Simulation summary

According to transition-state theory on r²SCAN+rVV10, the reaction [C2H5O]* + MoCl5 → Cl* + [C2H5O]MoCl4 at a full inhibitor layer of ethanol (bound by EtOH + OH* → C2H5O* + H2O; 4.5 per nm²), less one molecule per cell, on hydroxylated m-ZrO2(-111) slab carrying 4.5 bridging OH per nm² (1.33 nm² supercell, gas pressure 10 Pa) (remark: not checked against measurements; in the adsorbed product the ligand only bridges to the surface; no saddle was found; the products lie above the transition state; with estimated vibrations) has a log10 of the net rate per site in s⁻¹, ignoring competing reactions (250 °C) of 4.1, a log10 of the net rate per site in s⁻¹, ignoring competing reactions (400 °C) of 4.1 and a log10 of the net rate per site in s⁻¹, ignoring competing reactions (550 °C) of 4.0.
According to r²SCAN+rVV10, the reaction Hf(OiPr)4 → Hf(OiPr)3* + OiPr* (Hf(OiPr)4 = tetraisopropoxohafnium) at a full inhibitor layer of aniline (bound by aniline → C6H6N* + ½ H2; 2.7 per nm²), less one molecule per cell, on pristine W(110) (surface cell area 1.48 nm²) (remark: an unconfirmed saddle) has a reacting Hf-O distance at the transition state of 3.03 Å, a reacting Hf-W distance at the transition state of 2.99 Å and a reacting O-W distance at the transition state of 1.96 Å.
According to r²SCAN+rVV10, H2 adsorbed on amorphous MoO3 with 4.1 OH per nm² (a model of molybdenum's native oxide), carrying the product of O-H* + Mo(NtBu)2(NMe2)2 → O-Mo(NtBu)2(NMe2)* + HNMe2 (surface cell area 1.46 nm²) (remark: one patch of a glass that a learned potential made) has a shortest distance from the molecule's H to the surface's O of 2.58 Å and a net Bader charge of the adsorbed molecule of 0.00 e.
According to transition-state theory on r²SCAN+rVV10, the reaction Ru(tmm)(CO)3 → Ru(tmm)(CO)2* + CO* (Ru(tmm)(CO)3 = tricarbonyl(trimethylenemethane)ruthenium) at a full inhibitor layer of imidazole (bound by imidazole → C3H3N2* + ½ H2; 6.1 per nm²), less one molecule per cell, on bare Cu(111) (1.48 nm² cell, gas at 10 Pa) (remark: not checked against measurements; an unconfirmed saddle; with estimated vibrations) has a log10 of the prefactor of the reaction from the adsorbed state in s⁻¹ (250 °C) of 12.6 and a log10 of the rate constant of the reaction from the adsorbed state in s⁻¹ (250 °C) of -6.6.
According to HSE06-D3(BJ)//r²SCAN+rVV10, the reaction [C6H6N]* + MoCl5 → Cl* + [C6H6N]MoCl4 at a full inhibitor layer of aniline (bound by aniline + OH* → C6H6N* + H2O; 3.3 per nm²) on hydroxylated h-La2O3(0001) with 10.0 OH nm⁻² (surface cell area 1.20 nm²) (remark: not checked against measurements; from a constrained structure, not a true saddle; the adsorbed precursor is ionized, so this holds only at about one per cell; the constraint may raise the top; the slab has a lower form; the surface has many forms, and lower ones may exist) has an activation barrier (from the adsorbed state) of 0.49 eV.
According to transition-state theory on optB88-vdW//r²SCAN+rVV10, the reaction Mo(PhEt)2 → Mo(PhEt)* + PhEt (Mo(PhEt)2 = bis(ethylbenzene)molybdenum) on chlorinated monoclinic HfO2(-111), with 2.3 terminal Cl and 6.9 bridging Cl per nm² (1.31 nm² cell, gas at 10 Pa) (remark: not checked against measurements; includes the strain of a crowded layer) has a Arrhenius activation energy of desorption of the gaseous product (250 °C) of 0.71 eV and a log10 of the rate constant of desorption of the gaseous product in s⁻¹ (250 °C) of 9.8.
At the ωB97M-V//r²SCAN+rVV10 level, H2 adsorbed on β-Si3N4(0001) with 6.0 OH and 6.0 NH per nm², carrying the product of O-H* + Ru(acac)2(CO)2 → O-Ru(acac)(CO)2* + Hacac (surface cell area 1.50 nm²) (remark: not checked against measurements; the precursor's own reaction is doubtful; the slab has a lower form) shows a molecular adsorption energy (negative if bound) of -0.40 eV.
At the transition-state theory on HSE06-D3(BJ)//r²SCAN+rVV10 level, the reaction Mo(PhEt)(PhEt·H)* + H2 → MoH(PhEt)* + PhEt·H2 on amorphous Ta2O5 carrying chemisorbed O-Mo(PhEt)(PhEt·H)* (from Mo(PhEt)2 + O-H*, H added to one PhEt), 4.7 OH per nm² (1.27 nm² supercell, gas pressure 10 Pa) (remark: not checked against measurements; a lower path may exist; a structure isn't fully relaxed; its electronic state is in doubt; one patch of a glass that a learned potential made; the precursor's own reaction is doubtful; the reference surface isn't in its lowest form; the saddle may be that of another motion; the slab has a lower form; the surface rearranged as it relaxed) shows a log10 of the reverse rate constant in s⁻¹ (250 °C) of 8.2 and a log10 of the reaction probability per collision (250 °C) of -9.8.
At the transition-state theory on rev-vdW-DF2//r²SCAN+rVV10 level, the reaction O-H* + Hf(MeCp)2Me(OMe) → O-Hf(MeCp)2Me* + MeOH (Hf(MeCp)2Me(OMe) = methoxo(methyl)bis(methylcyclopentadienyl)hafnium) on (2×1)-reconstructed Si(100) with each dimer capped by one OH and one H (OH groups all on the same side of the row) (1.18 nm² supercell, gas pressure 10 Pa) (remark: this method missed its lab check on sticking probabilities) shows a Arrhenius activation energy of the reaction from the adsorbed state (250 °C) of 0.41 eV, a log10 of the rate constant of the reaction from the adsorbed state in s⁻¹ (250 °C) of 7.6, a log10 of the reverse rate constant in s⁻¹ (250 °C) of 6.8 and a log10 of the reaction probability per collision (250 °C) of -4.3.
According to transition-state theory on optB88-vdW//r²SCAN+rVV10, the reaction [C8H20NSi]* + Hf(NMe2)4 → NMe2* + [C8H20NSi]Hf(NMe2)3* (Hf(NMe2)4 = tetrakis(dimethylamido)hafnium) at a full inhibitor layer of butyl(dimethylamino)dimethylsilane (bound by SiMe2(nBu)(NMe2) → SiC8H20N* + ½ H2; 1.9 per nm²), less one molecule per cell, on pristine Ru(0001) (1.57 nm² supercell, gas pressure 10 Pa) (remark: not checked against measurements; from a constrained structure, not a true saddle; with estimated vibrations) has a log10 of the rate constant of the reaction from the adsorbed state in s⁻¹ (250 °C) of -9.0.
According to transition-state theory on rev-vdW-DF2//r²SCAN+rVV10, the reaction Ru(chd)(CO)2* + H2 → Ru(chd)(CO)2(H2) (which leaves the surface) on amorphous Al2O3 with 7.2 OH per nm², carrying the product of Ru(chd)(CO)3 → Ru(chd)(CO)2* + CO (1.11 nm² cell, gas at 10 Pa) (remark: not checked against measurements; one patch of a glass that a learned potential made; the saddle may be that of another motion; the slab has a lower form) has a Arrhenius activation energy of the reaction from the adsorbed state (250 °C) of 0.67 eV, a log10 of the rate constant of the reaction from the adsorbed state in s⁻¹ (250 °C) of 6.0, a log10 of the reverse rate constant in s⁻¹ (250 °C) of 8.9 and a log10 of the reaction probability per collision (250 °C) of -7.2.
At the optB88-vdW//r²SCAN+rVV10 level, an inhibitor layer of p-toluidine (bound by toluidine → C7H8N* + ½ H2) on bare TiN(100) (1.78 nm² cell) (remark: r2SCAN+rVV10 missed its lab check on layers' densities and losses) shows a reaction energy per added molecule (from 0 to 0.6 per nm²) of -1.31 eV.
According to optB88-vdW//r²SCAN+rVV10, the reaction O-H* + Ru(tmm)(CO)3 → O-Ru(CO)3(tmm·H)* (Ru(tmm)(CO)3 = tricarbonyl(trimethylenemethane)ruthenium) at a full inhibitor layer of (3-aminopropyl)triethoxysilane (bound by APTES + H* → SiC7H18NO2* + C2H6O; 0.7 per nm²) on SiOCH model surface of methylated a-SiO2 (2.8 Si-CH3/nm², 1.4 OH/nm²) (surface cell area 1.45 nm²) (remark: not checked against measurements; one patch of a glass that a learned potential made; the slab may have a lower form) has a transition-state energy (relative to the separated reactants) of 0.64 eV, an activation barrier (from the adsorbed state) of 1.52 eV, a shift of the transition-state energy by the inhibitor (inhibited less uninhibited surface, each at its best site) of 0.41 eV and a reaction energy (from the separated reactants to the adsorbed products) of -0.38 eV.
According to transition-state theory on r²SCAN+rVV10, the reaction Ru(dmbd)(CO)2* + H2 → Ru(dmbd)(CO)2(H2) (which leaves the surface) on wurtzite CoO(0001) with 5.7 bridging OH per nm² (a model of cobalt's native oxide), carrying the product of Ru(dmbd)(CO)3 → Ru(dmbd)(CO)2* + CO (1.40 nm² cell, gas at 10 Pa) (remark: not checked against measurements; other bonds change too) has a log10 of the net rate per site in s⁻¹, ignoring competing reactions (150 °C) of -10.3, a log10 of the net rate per site in s⁻¹, ignoring competing reactions (250 °C) of -7.2, a log10 of the net rate per site in s⁻¹, ignoring competing reactions (350 °C) of -5.4 and a log10 of the net rate per site in s⁻¹, ignoring competing reactions (450 °C) of -4.1.
According to r²SCAN+rVV10, the reaction MoO2Cl2 → MoO2Cl2* (between the inhibitors) at a full inhibitor layer of butanethiol (bound by BuSH → C4H9S* + ½ H2; 5.9 per nm²), less one molecule per cell, on pristine Mo(110) (surface cell area 1.54 nm²) (remark: not checked against measurements; the top may be a constrained point on the way into the layer) has a transition-state energy (relative to the separated reactants) of -0.64 eV.
At the transition-state theory on rev-vdW-DF2//r²SCAN+rVV10 level, the reaction HfCp(NMe2)3 → C11H22HfN3* + H* (by C-H scission; HfCp(NMe2)3 = (cyclopentadienyl)tris(dimethylamido)hafnium) on pristine Pt(111) (1.07 nm² supercell, gas pressure 10 Pa) (remark: this method missed its lab check on sticking probabilities; its electronic state is in doubt; with estimated vibrations) shows a Arrhenius activation energy of the reaction from the adsorbed state (250 °C) of 0.77 eV, a log10 of the rate constant of the reaction from the adsorbed state in s⁻¹ (250 °C) of 6.7, a log10 of the reverse rate constant in s⁻¹ (250 °C) of 2.8 and a log10 of the reaction probability per collision (250 °C) of 0.0.
According to transition-state theory on HSE06-D3(BJ)//r²SCAN+rVV10, the reaction O-H* + Hf(NMe2)4 → O-Hf(NMe2)3* + HNMe2 (Hf(NMe2)4 = tetrakis(dimethylamido)hafnium) at a full inhibitor layer of (dimethylamino)trimethylsilane (bound by SiMe3(NMe2) + H* → SiC3H9* + C2H7N; 2.8 per nm²), less one molecule per cell, on OH-terminated wurtzite ZnO(0001) with a bridging hydroxyl density of 5.6 nm⁻² (1.44 nm² supercell, gas pressure 10 Pa) (remark: not checked against measurements; other bonds change too; the polar slab has an unscreened field; with estimated vibrations) has a Arrhenius activation energy of the reaction from the adsorbed state (250 °C) of 0.63 eV, a log10 of the rate constant of the reaction from the adsorbed state in s⁻¹ (250 °C) of 7.0, a log10 of the reverse rate constant in s⁻¹ (250 °C) of 9.8 and a log10 of the reaction probability per collision (250 °C) of -0.3.
At the rev-vdW-DF2//r²SCAN+rVV10 level, the reaction Ru(EtCp)* + H2 → RuH* + EtCpH on Cu2O(100) with 5.6 bridging OH per nm² (a model of copper's native oxide), carrying the product of O-H* + Ru(EtCp)(NC4H4) → O-Ru(EtCp)* + pyrrole (surface cell area 1.43 nm²) (remark: not checked against measurements; the precursor's own reaction is doubtful) shows a reaction energy (from the separated reactants to the adsorbed products) of 0.27 eV, a reaction energy (from the separated reactants to the separated products) of 2.81 eV and a desorption energy of the gaseous product of 2.54 eV.